Calculated properties

Compound, System, Method, Remark, Nuclear quadrupole coupling constant C_Q of ⁶⁷Zn [MHz], Electric field gradient asymmetry parameter
amorphous InGaZnO4 of low density (5.24 g/cm³), "Zn atom (bonded to 3 O; to 4 O without the defect; 2.56 Å from the defect) at an O vacancy (charge 0; the missing O was bonded to 2 Ga and 1 Zn; nearest metals Ga at 1.6 Å, Ga at 1.7 Å, Zn at 2.6 Å, Ga at 3.3 Å and Zn at 3.5 Å)", r2SCAN, such values missed their lab check; a learned potential made the glass, 44.9, 0.80